* Ru-1212 (Sr2GdCu2RuO8) (P4/mbm): r2SCAN ΔEf -2.13 eV per atom
* Sc5As2Te2 (Cmce): r2SCAN ΔEf -1.27 eV per atom
* Sr2AgSn3 (Fmmm): r2SCAN ρ × λ (worst axis) 131 ×10⁻¹⁶ Ω m²
* LaAgGa2 (Cmcm): r2SCAN per-atom electron population of the occupied Ga(4s) states 1.1, occupied Ga 4s band centre relative to EF -6.41 eV, per-atom electron population of the occupied Ga(4p) states 2.2, occupied Ga 4p band centre relative to EF -2.59 eV
* LiMg2ScSe4 (P2/m): r2SCAN ΔEf -1.61 eV per atom
* AgNi(SO4)2 (P-1): HSE06 calculated minimum direct band gap 1.30 eV
* FePd2Te2 (Ibam): r2SCAN ⟨q_Bader⟩(Fe) 0.47 e, ⟨q_Bader⟩(Pd) -0.19 e, ⟨q_Bader⟩(Te) -0.05 e
* Ni2Rh3Pt (C2/m): r2SCAN DOS at EF 1.16 per eV per atom